Relaxed structures from a DFT study of Al on Hf's site next to Si on Hf's site in HfO2 (Pca21)

They can include metastable forms and reference structures, such as a clean host or a free molecule. Learned potentials proposed many of the starting structures, and made any amorphous part.

A periodic cell (AlHf46O96Si, charge -3), relaxed in r2SCAN:
144
Lattice="-5.2462 -10.0603 5.0588 -5.2462 5.0301 -10.1176 5.2462 -5.0301 -10.1176" pbc="T T T"
Hf -0.157 -1.161 -17.75
O -1.407 0.171 -16.498
O -1.408 -4.838 -16.417
O -0.696 -2.165 -15.881
Hf -2.466 -6.222 -15.155
Hf 0.158 -3.856 -15.162
Hf -2.454 -1.177 -15.191
Al -4.795 -8.964 -14.925
O -3.818 -5.21 -13.886
O -1.212 -4.843 -13.887
O -3.834 -0.191 -13.918
O -1.222 0.208 -13.947
O -1.929 -2.164 -13.373
O -4.536 -7.906 -13.345
O -1.929 -7.185 -13.318
O 0.676 -2.887 -13.328
O -4.513 -2.83 -13.293
Hf -5.416 -6.178 -12.68
Hf 2.429 -3.946 -12.666
Hf -0.161 -1.146 -12.666
Hf -2.808 1.167 -12.657
Hf -2.776 -8.878 -12.631
Hf -0.188 -6.219 -12.616
Hf -2.79 -3.848 -12.627
O 3.6 -5.143 -11.549
O -4.031 -10.261 -11.395
O -1.415 -9.871 -11.377
O -4.066 -5.235 -11.373
O 1.09 -5.209 -11.35
O -4.058 -0.2 -11.382
O -1.472 0.159 -11.404
O -1.461 -4.852 -11.344
O -6.002 -7.233 -10.917
O -3.329 -7.896 -10.83
O -0.721 -7.231 -10.802
O -3.309 -2.879 -10.798
O -5.941 -2.169 -10.794
O -0.661 -2.16 -10.834
O -3.335 2.168 -10.848
O 2.027 -3.025 -10.715
Hf -2.454 -11.243 -10.118
Hf -5.073 -8.88 -10.143
Hf 0.162 -8.937 -10.069
Hf -2.454 -6.227 -10.081
Hf 2.774 -6.236 -10.097
Hf -5.093 -3.87 -10.111
Hf 0.15 -3.843 -10.072
Hf -2.459 -1.173 -10.123
Hf -5.087 1.138 -10.111
O 4.166 -4.872 -8.985
O -3.851 -10.271 -8.891
O -1.237 -9.976 -8.867
O -1.264 0.218 -8.877
O -3.817 -5.199 -8.846
O 1.45 -5.219 -8.821
O -6.443 -4.858 -8.85
O -1.187 -4.855 -8.826
O -3.833 -0.215 -8.844
O -6.431 0.173 -8.823
O -4.532 -7.843 -8.381
O -1.964 -12.312 -8.317
O 0.719 -7.855 -8.311
O -7.165 -7.21 -8.306
O -1.921 -7.189 -8.262
O 3.345 -7.226 -8.278
O -4.55 -2.864 -8.293
O 0.706 -2.879 -8.257
O -1.896 -2.174 -8.324
O -4.529 2.168 -8.319
O -7.182 -2.172 -8.243
Hf 2.449 -8.91 -7.571
Hf -5.417 -6.207 -7.581
Hf -2.786 -3.842 -7.588
Hf 2.476 -3.846 -7.615
Hf -5.414 -1.184 -7.569
Hf -0.135 -1.126 -7.621
Hf -2.791 1.169 -7.59
Hf -2.797 -8.917 -7.532
Hf -0.165 -6.217 -7.539
Hf -8.143 -3.805 -7.487
Hf -0.429 -11.277 -7.3
O -1.104 -9.411 -6.517
O -4.166 -10.084 -6.446
O 1.226 -10.387 -6.268
O -4.042 -5.21 -6.322
O 1.24 -5.201 -6.325
O -6.681 -4.852 -6.328
O -1.42 -4.797 -6.311
O -4.034 -0.189 -6.322
O -1.396 0.194 -6.349
O -9.39 -5.183 -6.226
O -3.302 -7.853 -5.763
O 1.921 -7.909 -5.773
O -5.955 -7.209 -5.784
O 1.939 -2.852 -5.803
O -3.335 -2.847 -5.794
O -5.943 -2.166 -5.752
O -0.687 -2.164 -5.786
O -3.332 2.146 -5.764
O -0.599 -12.846 -5.734
O -0.618 -7.038 -5.628
O -8.527 -2.951 -5.614
Si -2.002 -12.024 -5.195
Hf -7.707 -6.212 -5.07
Hf -5.079 -3.859 -5.058
Hf 0.17 -3.844 -5.059
Hf -2.418 -1.181 -5.077
Hf -5.049 -8.919 -5.047
Hf 0.156 -8.874 -5.035
Hf -2.44 -6.188 -5.032
O -9.038 -5.201 -3.779
O -3.827 -5.191 -3.791
O -6.446 -4.836 -3.798
O -1.206 -4.818 -3.771
O -3.846 -0.237 -3.797
O -1.206 0.184 -3.825
O -3.945 -10.214 -3.745
O -1.141 -9.77 -3.711
O -1.883 -12.28 -3.488
O -4.521 -7.836 -3.263
O 0.707 -2.851 -3.26
O -1.912 -2.217 -3.314
O -7.18 -7.188 -3.246
O -1.941 -7.182 -3.212
O -4.56 -2.864 -3.243
Hf -2.794 -8.954 -2.592
Hf -5.412 -6.203 -2.536
Hf -0.198 -6.213 -2.524
Hf -2.792 -3.846 -2.519
Hf -0.188 -1.159 -2.477
O -4.054 -5.244 -1.256
O -4.028 -10.258 -1.211
O -1.435 -9.893 -1.247
O -1.445 -4.865 -1.238
O -3.316 -7.901 -0.71
O -5.963 -7.217 -0.749
O -3.36 -2.861 -0.744
O -0.718 -2.259 -0.718
Hf -2.471 -11.214 0.03
Hf -5.056 -8.838 0.042
Hf -2.484 -6.223 0.032
O -3.771 -5.132 1.242
O -3.835 -10.23 1.335
O -4.558 -7.805 1.83
